First-principles data

crystal	space group	system	functional	remark	result	experimental value
Cd3O2Cl2	P21/c	In on the Cd site	a hydrogen-like model (on r²SCAN+rVV10's band mass)	a hydrogen-like estimate	HSE06 depth of the defect's deepest level from the nearer band edge 0.02 eV; dopant donor ionisation energy from the conduction-band edge calculated with HSE06 0.02 eV	-
PdCu6	R-3m	(10-17)-oriented surface	r2SCAN	-	specific surface energy 1.57 J/m²	-
Sn4Se3S	Pm	-	HSE06	-	enthalpy of formation -0.43 eV atom⁻¹	-
MgIn2GeN4	I-42m	(102)-oriented surface	r²SCAN+rVV10	-	IP 5.10 eV	-
Ti2SnO6	P-31m	-	a search for surface states (r²SCAN)	may differ on a face or cut of like energy	surface band gap (semilocal DFT) 2.40 eV	-
Cs2BaNb2O7	Fmm2	-	r2SCAN	-	Eb (hydrogenic donor) 104.6 meV; orbit radius of a donor electron in the hydrogenic model 3.7 Å; ε_static (point-charge screening) 19.9	-
TiMn6Sn6	P6/mmm	-	r2SCAN	-	density 7.50 g/cm^3; E_hull (compound itself excluded from the hull) 44 meV/atom; cohesive energy 3.40 eV atom⁻¹; electronic DOS g(EF) 0.85 per eV per atom	-
Mg2CdTe3	Cc	-	r2SCAN	-	lowest energy change on exchanging the positions of two dissimilar atoms 0.00 eV	-
Mn3Co4Ge	Im-3m	(100)-oriented surface	r2SCAN	-	specific surface energy 2.15 J/m²	-
CsBiO2	C2/c	-	r2SCAN	-	density 6.32 g/cm^3; E_hull (compound itself excluded from the hull) -16 meV/atom; cohesive energy 3.62 eV atom⁻¹	-
yttrium(III) selenide	Fddd	-	r2SCAN	-	net magnetic moment μ 0.00 μ_B/atom	-
4H-cadmium bromide	-	-	HSE06+D3	-	computed Eg (direct) 4.09 eV; computed band gap including spin-orbit coupling 3.92 eV; density 5.38 g/cm^3	CdBr2 (R-3m): band gap 4.47 eV, band gap 4.5 eV; CdBr2 (hexagonal): density 5.19 g/cm³ (298 K)